DFT results

LAK run on orthorhombic Au2SiTe3 [#36] finished: calculated band-gap energy = 1.3 eV
DFT-LDA run on SnSi3 [P-3m1] finished: calculated band-gap energy = 0.0 eV
AM05 run on orthorhombic Ru2Cu2Zn3Cd [#69], +2% biaxial strain in the (001) plane finished: calculated band-gap energy = 0.0 eV
HSE06 hybrid DFT run on cubic CaAgSb [#216] finished: calculated band-gap energy = 0.6 eV
TASK run on orthorhombic Ba2GeSe4 [#40] finished: calculated band-gap energy = 2.9 eV
vdW-DF-C09 run on MgZn7O8 [P3m1], +1.5% biaxial strain in the (0001) plane finished: calculated band-gap energy = 1.2 eV
HISS run on tetragonal CoPd2Al3 [#123] (remark: doubtful: it relaxed to a cell whose proportions differ from the given one's by over 8%) finished: calculated band-gap energy = 0.0 eV
N12 run on orthorhombic V2FeNi9 [#71] finished: calculated band-gap energy = 0.0 eV
mBEEF run on trigonal HfSnS4 [#156], +1.5% biaxial strain in the (0001) plane, other dimensions held finished: calculated band-gap energy = 1.6 eV
HSE06 hybrid DFT run on rhombohedral Be2CdZn2S5 [#160], at 12 GPa finished: calculated band-gap energy = 3.0 eV
r2SCAN meta-GGA run on rock-salt zinc oxide, +0.5% uniaxial strain along [001] finished: calculated band-gap energy = 1.5 eV [expt.: unstrained ZnO (wurtzite, P63mc): band gap 3.2 eV]
N12-SX run on Ga3AlP2As2 [P3m1] finished: calculated band-gap energy = 1.9 eV
HSE06 hybrid DFT run on tetragonal magnesium boron nitride [#123], -3% biaxial strain in the (001) plane, other dimensions held finished: calculated band-gap energy = 1.5 eV
BEEF-vdW run on BaCd2AgGe [I4mm] finished: calculated band-gap energy = 0.0 eV
OFR2 run on cubic CrMo [#227] finished: calculated band-gap energy = 0.0 eV
PBEsol+DMFT run on MgFeGa [I4mm] (remark: not the ground state) finished: calculated band-gap energy = 0.0 eV